DFT results

Ag(111)/1L-GeS by r²SCAN+rVV10 with HSE06 band edges (remark: this method failed a lab check: a barrier's change between two contacts, against spectra) → electron barrier 0.903 eV, hole barrier 1.50 eV
Fm-3m Al(100) on I4/mmm Pr2O2Te(103), fit 2 by r²SCAN+rVV10 with HSE06 band edges (remark: this method failed a lab check: a barrier's change between two metals on one substrate; 4f levels left out) → electron barrier 0.885 eV, hole barrier 1.36 eV
P63/mmc Mg(0001) on Aem2 Bi2TeO5(100) by r²SCAN+rVV10 with HSE06 band edges (remark: this method failed a lab check: a barrier's change between two metals on one substrate) → electron barrier 0.140 eV, hole barrier 2.95 eV
NiAl(110) (Pm-3m) contact to ZrO₂(100) (Pca2₁), fit 2 by r²SCAN+rVV10 with HSE06 band edges (remark: this method failed a lab check: a barrier's change between two metals on one substrate) → electron barrier 1.20 eV, hole barrier 4.30 eV
TaN(10-10) (P-6m2) contact to Ba₃P₂O₈(0001) (R-3m), fit 2 by r²SCAN+rVV10 with HSE06 band edges (remark: this method failed a lab check: a barrier's change between two metals on one substrate) → electron barrier 6.18 eV, hole barrier 0.877 eV
Sn(101)/1L-MoS₂ by r²SCAN+rVV10 with HSE06 band edges (remark: this method failed a lab check: a barrier's change between two contacts, against spectra) → electron barrier 0.343 eV, hole barrier 1.73 eV
Pnnm Pd2B(010) on I4/mmm Ca4Bi2O(001) by r²SCAN+rVV10 with HSE06 band edges (remark: this method failed a lab check: a barrier's change between two metals on one substrate) → electron barrier 1.41 eV, hole barrier -0.484 eV
Nb(100) (Im-3m) contact to Al₂TiO₅(011) (Cmcm) by r²SCAN+rVV10 with HSE06 band edges (remark: this method failed a lab check: a barrier's change between two metals on one substrate) → electron barrier 0.485 eV, hole barrier 4.24 eV
YRh₂(110) (Fd-3m) contact to CdTe(110) (F-43m) by r²SCAN+rVV10 with HSE06 band edges (remark: this method failed a lab check: a barrier's change between two metals on one substrate) → electron barrier 0.269 eV, hole barrier 1.02 eV
film of Yb on InGaAs₂(110) by r²SCAN with HSE06 band edges (remark: this method failed a lab check: a barrier's change between two contacts on one III–V crystal; this method failed a lab check: a barrier's change between two nitrides or other such compounds on Si or Ge) → electron barrier 0.0317 eV, hole barrier 0.487 eV
film of V on Ga₂AsSb(110) by r²SCAN with HSE06 band edges (remark: this method failed a lab check: a barrier's change between two contacts on one III–V crystal; this method failed a lab check: a barrier's change between two nitrides or other such compounds on Si or Ge) → electron barrier 0.0281 eV, hole barrier 0.384 eV
Cu(110) (Fm-3m) contact to IrF₃(10-14) (R-3c), fit 2 by r²SCAN+rVV10 with HSE06 band edges (remark: this method failed a lab check: a barrier's change between two metals on one substrate) → electron barrier 2.35 eV, hole barrier 0.881 eV
Sc(0001) on LaScO3(001) (orthorhombic perovskite structure) by r²SCAN+rVV10 with HSE06 band edges → electron barrier 1.12 eV
Co₂Si(001) (Pnma) contact to BaAgSb(10-10) (P6₃/mmc) by r²SCAN+rVV10 with HSE06 band edges (remark: this method failed a lab check: a barrier's change between two metals on one substrate) → electron barrier 0.582 eV, hole barrier -0.227 eV
Fm-3m Pt(111) on I4/mmm Sr4P2O(001), fit 2 by r²SCAN+rVV10 with HSE06 band edges (remark: this method failed a lab check: a barrier's change between two metals on one substrate) → electron barrier 0.700 eV, hole barrier 1.21 eV
Na(110) (Im-3m) contact to Al₂O₃(100) (C2/m) by r²SCAN+rVV10 with HSE06 band edges (remark: this method failed a lab check: a barrier's change between two metals on one substrate) → electron barrier 1.03 eV, hole barrier 5.61 eV